Calculated properties

rev-vdW-DF2 run on dissociation of adsorbed CH3CH2CH into adsorbed CH3CH2C and H on the Si/Ti-terminated Ti5Si3(0001) surface (remark: not checked against measurements; the program warned about an electronic state) finished: ΔE of reaction with adsorbates at infinite separation = -1.07 eV
r2SCAN+rVV10//rev-vdW-DF2 run on the reaction H2* → 2 H* on Mo(110) precovered with 6.2 I per nm², 1.12 nm² cell (remark: not checked against measurements) finished: ΔE of reaction with adsorbates at infinite separation = -1.19 eV
rev-vdW-DF2 run on dissociation of adsorbed CH3N(CH3)CHCH2 into adsorbed N(CH3)2 and CH2CH on the Al-terminated NiAl(100) surface (remark: not checked against measurements) finished: ΔE of reaction with adsorbates at infinite separation = -0.41 eV
rev-vdW-DF2 run on loss of one F atom from adsorbed SiF4 to the Ir(100) surface, leaving SiF3* and F* (remark: not checked against measurements) finished: ΔE of reaction with adsorbates at infinite separation = 0.15 eV
HSE06-D3(BJ)//r2SCAN+rVV10 with a ωB97M-V cluster correction run on α-quartz SiO2(0001) at a coverage of 9.7 F nm⁻², etch step (*O)SiF3 + *Si-F → *O-*Si + SiF4(g) (SiF4 leaving, with a neighbour's F; once the site has reacted with 1 HF), simulation cell of 1.44 nm² (remark: r2SCAN+rVV10 missed its lab check on desorption) finished: reaction energy E_rxn with the separated products as the final state = 2.67 eV
RPBE//rev-vdW-DF2 run on reaction Ru(Me-amd)(CO)* → Ru(CO)* + Me-amd* on Al/Ru-terminated RuAl(110), Me-amd: N,N'-dimethylacetamidinate (remark: this method puts whole depositions too far uphill) finished: ΔE of reaction with adsorbates at infinite separation = 0.25 eV
r2SCAN+rVV10 run on (111) surface of germanium with one H atop every top-layer Ge atom, etch step (*Ge)GeF3 + F(g) → *Ge• + GeF4(g) (F• breaking the last Ge-Ge back bond), surface area of 1.25 nm² per cell (remark: not checked against measurements; its electronic state is in doubt) finished: energy of reaction between the separated reactants and the separated products = -2.31 eV
HSE06-D3(BJ)//r2SCAN+rVV10 run on uncovered GaSb (110) crystal face, etch step Cl2(g) → Cl (on 1 Ga) + Cl (on 1 Sb) (Cl2 breaking its Cl-Cl bond), simulation cell of 1.58 nm² (remark: not checked against measurements) finished: ΔE (separated reactants → product) = -3.24 eV
HSE06-D3(BJ)//r2SCAN+rVV10 with a ωB97M-V cluster correction run on otherwise hydrogen-terminated diamond (111), reaction NH2* → NH* + H* (decomposition of an adsorbed fragment; the group's H moves to a surface C atom that is two bonds from its site) at two neighbouring top atoms (C-NH2 and bare C), in-plane supercell area of 0.88 nm² (remark: not checked against measurements) finished: ΔE_r = 0.00 eV
RPBE//rev-vdW-DF2 run on the reaction BHF2* → BF2* + H* on Pt(111) (remark: not checked against measurements) finished: ΔE of reaction with adsorbates at infinite separation = -0.84 eV
RPBE//r2SCAN+rVV10 run on hydroxylated monoclinic HfO2(001), with 7.6 bridging OH per nm², reaction O-H* + O-InMe2* → (O)2InMe* + CH4 (later ligand exchange; following O-H* + InMe3 → O-InMe2* + CH4; the grafted In is bonded to two O of the surface), 1.06 nm² cell (remark: not checked against measurements) finished: energy of reaction including desorption of the gaseous product = -0.68 eV, reaction energy with the products still adsorbed = -0.52 eV, desorption energy of the gas-phase product = -0.16 eV
optB88-vdW//rev-vdW-DF2 run on reaction Rh(cod)(Cp)* → Rh(cyclo[CCHCHCHCH])(cod)* + H* on Rh(100), cod: 1,5-cyclooctadiene (remark: this method puts whole depositions too far uphill; an adsorbate's ring lies on the surface, and has nearly left its metal) finished: ΔE of reaction with adsorbates at infinite separation = -2.16 eV